First-principles data

| Compound | Symmetry | Method | Result |
|---|---|---|---|
| Zn2Ga2O5 | R3m | r2SCAN meta-GGA | density 5.936 g/cm³; mean distance to the nearest neighbour 1.944 Å; lattice constant a 3.176 Å; lattice constant c 33.64 Å; mean distance from the Zn site to its 4 nearest neighbours 1.960 Å |
| Y2Sc6N | Fm-3m | DFT (PBEsol) | density 3.754 g/cm³; mean distance to the nearest neighbour 2.454 Å; lattice constant a 9.347 Å; mean distance from the N site to its 6 nearest neighbours 2.210 Å |